DFT results

aqueous cleavage of the Sn-O bond of Sn(OH)3-OSn(OH)2CH3 (a cluster model of a tin-oxo resist) by H2O2 (keeping its O-O bond), 1 M etchant, 3 more waters treated explicitly, bond from the metal to the incoming group forms first by ωB97M-V/SMD//B3LYP-D4 (remark: this method missed its lab check; the metal has fewer neighbors than in many solids, so may react far more easily than its film; the metal may hold too few waters; ωB97M-V's barriers on metals are below measured ones; forms with a further bridge, which can be much lower, were left out) -> continuum solvation contribution to the Gibbs energy of activation at 25 °C 16.8 kJ mol⁻¹, zero-point vibrational energy (ZPVE) contribution to the Gibbs energy of activation at 25 °C 0.5 kJ mol⁻¹, thermal enthalpy contribution to ΔG‡ at 25 °C -2.5 kJ mol⁻¹, −TΔS contribution to ΔG‡ at 25 °C 5.2 kJ mol⁻¹
OH⁻-induced splitting of Ga(OH)<sub>2</sub>(H<sub>2</sub>O)-AsH<sub>2</sub> (GaAs model cluster) at its Ga–As bond under aqueous conditions, hydrolysis, 1 extra explicit water, 1 M etchant by ωB97M-V/SMD//B3LYP-D4 (remark: this method missed its lab check; the metal has fewer neighbors than in many solids, so may react far more easily than its film; the metal may hold too few waters; with so few waters the barrier may be far off; ωB97M-V's barriers on metals are below measured ones) -> continuum solvation contribution to the Gibbs energy of activation at 25 °C 10.7 kJ mol⁻¹, zero-point vibrational energy (ZPVE) contribution to the Gibbs energy of activation at 25 °C -1.1 kJ mol⁻¹, −TΔS contribution to ΔG‡ at 25 °C 4.1 kJ mol⁻¹